We ran r2SCAN on an In atom (with a share of the trapped electrons; neighbours O at 2.17, 2.19, 2.23 and 2.28 Å; nearest metal Zn at 2.66 Å; 1.89 Å from the defect) at an O vacancy (charge 0; the missing O was bonded to 1 In, 1 Ga and 2 Zn; nearest metals Zn at 1.6 Å, In at 1.9 Å, Zn at 2.3 Å, Ga at 2.5 Å and Zn at 3.2 Å) in non-crystalline In–Ga–Zn oxide with [In]:[Ga]:[Zn] = 1:1:2 (remark: such values missed their lab check, which had only other elements; a learned potential made the glass; it may ionize in a larger cell; includes a lasting rearrangement of the glass) and found that its C_Q(¹¹⁵In) is -222 MHz and its quadrupolar asymmetry is 0.86. We ran HSE06 on r2SCAN geometries on an In atom (bonded to 6 O; 2.87 Å from the defect) at interstitial H (charge +1; as a hydroxyl; nearest metals Ga at 2.5 Å, Zn at 2.7 Å, In at 2.9 Å, Ga at 3.0 Å and In at 3.0 Å) in a-InGaZnO4 at a low density of 5.24 g/cm³ (remark: such values missed their lab check, which had only other elements; a learned potential made the glass) and found that its C_Q(¹¹⁵In) is -219 MHz. We ran HSE06 on r2SCAN geometries on an In atom (bonded to 5 O; to 6 O without the defect; 2.47 Å from the defect) at an O vacancy (charge +2; the missing O was bonded to 3 In and 1 Ga; nearest metals Ga at 2.1 Å, In at 2.5 Å, In at 2.5 Å, In at 2.7 Å and In at 3.3 Å) in non-crystalline In–Ga–Zn oxide with [In]:[Ga]:[Zn] = 3:1:1 (remark: such values missed their lab check, which had only other elements; a learned potential made the glass) and found that its C_Q(¹¹⁵In) is -205 MHz. When an In atom (with a share of the trapped electrons; neighbours O at 2.11, 2.20, 2.23, 2.37 and 2.41 Å; nearest metal Ga at 2.87 Å; 1.83 Å from the defect) at an O vacancy (charge 0; the missing O was bonded to 1 In, 1 Ga and 1 Zn; nearest metals Ga at 1.4 Å, In at 1.8 Å, Zn at 2.0 Å, In at 3.6 Å and In at 3.8 Å) in non-crystalline In–Ga–Zn oxide with [In]:[Ga]:[Zn] = 2:1:1 is calculated with HSE06 on r2SCAN geometries (remark: such values missed their lab check, which had only other elements; a learned potential made the glass; the sign means little, as η is near 1), the C_Q(¹¹⁵In) is 150 MHz and the quadrupolar asymmetry is 0.93. We ran r2SCAN with semicore states on an In atom (bonded to 6 O at 2.10 to 2.28 Å) in amorphous In2O3 (defect-free, quenched sample 3) (remark: such values missed their lab check, which had only other elements; a learned potential made the glass) and found that its C_Q(¹¹⁵In) is 140 MHz. We ran r2SCAN on an In atom (bonded to 5 O; 3.64 Å from the defect) at interstitial H (charge -1; as a hydroxyl; nearest metals In at 2.6 Å, Ga at 2.6 Å, Ga at 2.8 Å, In at 2.8 Å and In at 3.1 Å) in non-crystalline In–Ga–Zn oxide with [In]:[Ga]:[Zn] = 10:1:1 (remark: such values missed their lab check, which had only other elements; a learned potential made the glass; it may ionize in a larger cell; metals trap two of the electrons, and in HSE06 such forms are almost never as stable as charge +1; includes a lasting rearrangement of the glass) and found that its C_Q(¹¹⁵In) is -327 MHz and its quadrupolar asymmetry is 0.61. We ran LAK on r2SCAN geometries on an In atom (bonded to 6 O; 3.49 Å from the defect) at interstitial H (charge -1; as H on metal; nearest metals In at 1.9 Å, In at 2.1 Å, Ga at 2.2 Å, Zn at 3.0 Å and Zn at 3.1 Å) in non-crystalline In–Ga–Zn oxide with [In]:[Ga]:[Zn] = 5:1:3 (remark: such values missed their lab check, which had only other elements; a learned potential made the glass; usually not the lowest form at this charge) and found that its C_Q(¹¹⁵In) is -125 MHz. When an In atom (bonded to 5 O at 2.07 to 2.31 Å) in non-crystalline In–Ga–Zn oxide with [In]:[Ga]:[Zn] = 2:2:1 (quenched structure 1, no defects) is calculated with r2SCAN (remark: such values missed their lab check, which had only other elements; a learned potential made the glass), the C_Q(¹¹⁵In) is -224 MHz and the quadrupolar asymmetry is 0.75.